Simulation summary

luzonite-type Ga0.75Al0.25As, Ag incorporated on the Al sublattice, an ordered alloy / DD-RSH-CAM / distance from the Ag atom to its nearest neighbour, As (charge 0) 2.51 Å / displacement of the Ag atom from the lattice site (charge 0) 0.07 Å / distance from the Ag atom to its nearest neighbour, As (charge -1) 2.53 Å / displacement of the Ag atom from the lattice site (charge -1) 0.01 Å / distance from the Ag atom to its nearest neighbour, As (charge -2) 2.52 Å / displacement of the Ag atom from the lattice site (charge -2) 0.01 Å
cubic ordered AlSb0.75As0.25 (P-43m), Ag incorporated on the Al sublattice, an ordered alloy / HSE06 hybrid DFT / distance from the Ag atom to its nearest neighbour, As (charge 0) 2.54 Å / displacement of the Ag atom from the lattice site (charge 0) 0.16 Å